compound; space group; system; functional; result
(1-11) Y16PdAl15O48 surface; P-1; -; r2SCAN meta-GGA; E_surf 1.61 J m-2
(100) CuAu-type InGaAs2 surface; -; -; r2SCAN+rVV10; "depth of the conduction band minimum below the vacuum level in semilocal DFT 4.67 eV; semi-local DFT ionization potential (IP) 5.02 eV"
(01-12) Tl3SbS3 surface; R3m; -; r2SCAN meta-GGA; E_surf 0.16 J m-2
monoclinic InVO4; C2/m; -; HSE06 hybrid DFT; computed lowest direct bandgap 4.66 eV
(0001) Y5Ge3 surface; P63/mcm; -; r2SCAN+rVV10; vacuum work function 2.43 eV
TiNbSi; Fmmm; -; r2SCAN meta-GGA; K_0 175 GPa
CrTe7S7O29(SO3); P1; -; r2SCAN meta-GGA; average volume per atom 14.9 Å³/atom
ScB3O6; C2; -; r2SCAN meta-GGA; "elastic shear modulus 26 GPa; Young's modulus 70 GPa"
HfSe2; P-3m1; point defect P_i; the study of a defect (r2SCAN+rVV10, against HSE06's band edges); "E_form (mid-gap Fermi level, growth conditions favoring the defect) 2.70 eV; formation energy of the interstitial with the Fermi level at midgap, referenced to the pure element 2.70 eV"
(101) L10 PdZn surface; -; -; the study of adsorption in BEEF-vdW (on RPBE's structures); "standard deviation of the oxygen adsorption energy over the BEEF-vdW ensemble 0.22 eV; standard deviation σ_BEEF of the binding energy of adsorbed OOH 0.29 eV; Bayesian error estimate (BEEF-vdW) for the difference in oxygen and OOH adsorption energies 0.16 eV"
Ag2MgSiS4; I-42m; -; r2SCAN meta-GGA; "electron DOS mass 0.26 m_0; hole density-of-states effective mass 3.10 m_0; minimum CB to CB+1 separation ΔE_min around the CBM 1.29 eV; lightest principal electron mass 0.26 m_0; largest principal value of the conduction-band effective mass tensor 0.29 m_0; energy separation between the CBM and the opposite-spin conduction band edge 0.00 eV"
Y8TiSi7O28; P1; no spin; r2SCAN meta-GGA; "volumetric mass density 4.04 g/cc; cohesive energy 6.92 eV atom⁻¹"